| Compound | Space group | System | Method | Remark | Result |
|---|---|---|---|---|---|
| CH<sub>3</sub>CH<sub>2</sub>CH<sub>2</sub>CH* → CH<sub>3</sub>CH<sub>2</sub>CH<sub>2</sub>C* + H* on the Si-terminated (10-11) surface of hexagonal MoSi<sub>2</sub> | - | - | RPBE//rev-vdW-DF2 | not checked against measurements | reaction energy at infinite separation of the adsorbed species 0.49 eV |
| amorphous In-Zn oxide (In:Zn = 1:5) | - | In atom (with a share of the trapped electrons; neighbours O at 2.13, 2.29 and 2.35 Å; nearest metal Zn at 2.95 Å; 1.5 Å from the defect) at an O vacancy (charge 0; the missing O was bonded to 2 In and 2 Zn; nearest metals In at 1.5 Å, Zn at 2.0 Å, In at 2.5 Å, Zn at 2.5 Å and Zn at 3.3 Å) | r2SCAN meta-GGA | such values missed their lab check, which had only other elements; a learned potential made the glass; includes a lasting rearrangement of the glass | ¹¹⁵In C_Q -345 MHz; η<sub>Q</sub> 0.41 |
| Ta2AlC | P63/mmc | Be on C's site | RPBE on r2SCAN geometries | not checked against measurements | defect formation energy of dissolved Be, carbon chemical potential from diamond, Be from its bulk 2.32 eV |
| a parallel bilayer of MgCl2 on ZrS2 in AbC CaB stacking | - | sites lettered from the bottom, anions in capitals, strained to a common lattice | HSE06-D3(BJ) on r2SCAN+rVV10 geometries | not checked against measurements | potential step (top vacuum minus bottom vacuum) 73.3 mV |